DFT results

Crystal  Space group  Case  Method  Remark  Result
cobalt aluminide (CoAl)  Pm-3m  (2 1 1) surface, outermost Al atom of a stepped slab, thickness 16.1 Å, in-plane cell 4.88 Å × 7.98 Å  r2SCAN  -  QTAIM atomic charge 1.37 e; closest Al-Co contact 2.424 Å
BaZrO3  Pm-3m  (110) surface, cubic perovskite structure, 17.8 Å slab, with a stepped cut in a cell of 5.95 × 8.41 Å, for the Ba atom 0.97 Å below the outermost atom  r2SCAN  -  QTAIM atomic charge 1.57 e; closest Ba-O contact 2.612 Å
TiAl3  I4/mmm  (101) surface, D022 structure, 17.4 Å slab, with a stepped cut in a cell of 5.06 × 7.40 Å at 73°, for the Al atom 0.76 Å below the outermost atom  r2SCAN  r2SCAN probably overstates the clean faces' magnetism  QTAIM atomic charge -0.28 e; closest Al–Al separation 2.614 Å; atomic moment μat 0.00 μ_B
KTaO3  Pm-3m  (100) surface, cubic perovskite structure, 16.0 Å slab, with a stepped cut in a cell of 5.64 × 5.64 Å, for the outermost K atom  r2SCAN  may depend on the slab's thickness  QTAIM atomic charge 0.88 e; closest K-O contact 2.824 Å